Calculated properties

## TiMnRhCo in F-43m, (110) surface, 4.2 Å film
PBEsol+DMFT results
largest lasting moment of a d shell in the paramagnet: 3.775 μB
largest instantaneous moment of a d shell: 3.893 μB

## Mn3Co4Ga in I4/mmm, (100) surface plane, slab thickness = 6.0 Å
r2SCAN results
work function: 4.50 eV

## Ga6P3As2Sb in Pm, F(i)× defect, 24-atom supercell, referenced to the pure elements
r2SCAN+D3(BJ) results
defect formation energy: -1.79 eV

## Ag7In2Sn in Cm
PBEsol results
energy of formation: -0.04 eV/atom

## CaZn3Ge2 in C2/m, (100) surface plane, slab thickness = 21.5 Å
vdW-DF2 results
work function: 3.89 eV

## NiSnSb in R-3m, Bi(Sb) defect, site fraction 1/8
PBEsol results
substitution energy: 0.23 eV

## W4Mo4Cr in Fmmm, (110) surface plane, slab thickness = 8.0 Å
vdW-DF2 results
density of states within about 0.2 eV of the Fermi level: 1.024 states/eV per atom

## TaPd2 in Immm, Hf(Ta) defect, site fraction 1/9
vdW-DF2 results
density of states within about 0.4 eV of the Fermi level: 0.655 states/eV per atom

## SrMgZn in P4/nmm, (101) surface, 7.9 Å film
HSE03 results
theoretical band gap: 0.00 eV

## Hf3IrAl3Si2 in P-62m, (10-10) surface plane, slab thickness = 5.7 Å
r2SCAN results
work function: 3.56 eV

## GaAlNAs in P2221, Se substituting for As, 1 in 8
LDA results
remark: doubtful: it includes the strain energy of another functional's geometry
substitution energy: -0.85 eV

## Rh2Au3Zn4 in P-3m1, (10-10) surface plane, slab thickness = 11.1 Å
HSE06 results
remark: doubtful: it includes the strain energy of another functional's geometry
surface energy: 1.53 J/m2